| Compound | Space group | Method | E_form [eV atom⁻¹] |
|---|---|---|---|
| K2PdCu2Cl8 | #12 | DFT-r2SCAN | -1.2 |